crystal	system	theory	remark	nuclear quadrupole coupling constant C_Q of ⁷¹Ga [MHz]
amorphous InGaZnO4	Ga atom (bonded to 5 O at 1.93 to 1.97 Å), defect-free, quenched sample 4	LAK on r2SCAN geometries	such values missed their lab check; a learned potential made the glass	16.7